DFT results

BaCuScS₃ (Cmcm), (130) surface, top layer Cu, then Ba
functional: DFT-r2SCAN
average surface stress (f_xx + f_yy)/2 (positive in tension): 0.8 N/m

NaMo₆Cl₁₃ (P-1), (100) surface, top layer Na, then Cl
functional: r²SCAN+U+rVV10
average surface stress (f_xx + f_yy)/2 (positive in tension): 0.0 N/m

BiInTe₂ (R-3m), (10-11) surface, top layer a half-occupied layer of In, then Te
functional: r²SCAN+rVV10
average surface stress (f_xx + f_yy)/2 (positive in tension): 0.3 N/m

SrS2 (I4/mcm), (101) surface, ending in half a plane of Sr over S
functional: DFT-r2SCAN
average surface stress (f_xx + f_yy)/2 (positive in tension): 0.6 N/m

Sr2MgGa7 (P-4m2), (112) surface, ending in 2 Ga over Sr2MgGa3
functional: DFT-r2SCAN
average surface stress (f_xx + f_yy)/2 (positive in tension): 1.4 N/m

CaHfPt₂ (P4/mmm), (102) surface, top layer Pt, then CaHf
functional: DFT-r2SCAN
average surface stress (f_xx + f_yy)/2 (positive in tension): 1.5 N/m

LaRhIn₅ (P4/mmm), (101) surface, top layer a half-occupied layer of La, then In
functional: DFT-r2SCAN
average surface stress (f_xx + f_yy)/2 (positive in tension): 1.5 N/m

CsSH (I4/m), (211) surface, top layer H, then Cs₂S₂
functional: r²SCAN+rVV10
average surface stress (f_xx + f_yy)/2 (positive in tension): 0.2 N/m

δ-GeS₂ (I4₁/acd), (112) surface, top layer 0.5 S (out of 5 S), then Ge, 4.5 S (out of 5 S) and 3 S
functional: r²SCAN+rVV10
average surface stress (f_xx + f_yy)/2 (positive in tension): 0.1 N/m

YCr₆Ge₆ (Amm2), (100) surface, top layer a half-occupied layer of YGe₂, then 3 Cr
functional: DFT-r2SCAN
average surface stress (f_xx + f_yy)/2 (positive in tension): 0.3 N/m

La5Ge3 (P63/mcm), (10-10) surface, ending in Ge over La
functional: DFT-r2SCAN
average surface stress (f_xx + f_yy)/2 (positive in tension): 1.4 N/m

A15 Ta3Au (Pm-3n), (110) surface, ending in half a plane of Au over Ta
functional: DFT-r2SCAN
average surface stress (f_xx + f_yy)/2 (positive in tension): 2.3 N/m

Mn5Si3-type V₅Si₃, (10-10) surface, top layer Si, then V
functional: DFT-r2SCAN
average surface stress (f_xx + f_yy)/2 (positive in tension): 4.1 N/m

VWMo₂ (Fm-3m), (110) surface, top layer VWMo₂, then VWMo₂
functional: DFT-r2SCAN
average surface stress (f_xx + f_yy)/2 (positive in tension): 3.7 N/m

Sr₂ZnRuO₆ (C2/m), (31-1) surface, top layer O, then O
functional: DFT-r2SCAN
average surface stress (f_xx + f_yy)/2 (positive in tension): 0.4 N/m

Y₅Co₅Ga (Cmcm), (001) surface, top layer a half-occupied layer of Ga, then Co
functional: DFT-r2SCAN
average surface stress (f_xx + f_yy)/2 (positive in tension): 1.5 N/m

BaSrMnSe₃ (Pnma), (101) surface, top layer Sr, then 2 Se and BaSe
functional: r²SCAN+rVV10
average surface stress (f_xx + f_yy)/2 (positive in tension): -0.4 N/m

Nb2O5 (C2), (001) surface, ending in O over Nb
functional: DFT-r2SCAN
average surface stress (f_xx + f_yy)/2 (positive in tension): 1.6 N/m

EuCu2Sn2 (C2/m), (001) surface, ending in Sn over Cu
functional: DFT-r2SCAN
average surface stress (f_xx + f_yy)/2 (positive in tension): -0.4 N/m

Ta3Mo5 (Immm), (011) surface, ending in half a plane of Ta over Mo, Mo, Ta, Mo and Ta
functional: DFT-r2SCAN
average surface stress (f_xx + f_yy)/2 (positive in tension): 2.6 N/m

Nb₄O₅ (P4₂/nmc), (201) surface, top layer 2 O, then O, 2 O and Nb
functional: DFT-r2SCAN
average surface stress (f_xx + f_yy)/2 (positive in tension): 2.4 N/m

SrCu₂Sb₂ (P4/nmm), (100) surface, top layer SrCu₂Sb₂, then SrCu₂Sb₂
functional: DFT-r2SCAN
average surface stress (f_xx + f_yy)/2 (positive in tension): 2.1 N/m

Hf₂S (P6₃/mmc), (10-11) surface, top layer HfS, then Hf
functional: DFT-r2SCAN
average surface stress (f_xx + f_yy)/2 (positive in tension): 2.7 N/m

La6Mg5Ga (Cmmm), (100) surface, ending in La6Mg5Ga over La6Mg5Ga
functional: DFT-r2SCAN
average surface stress (f_xx + f_yy)/2 (positive in tension): 0.4 N/m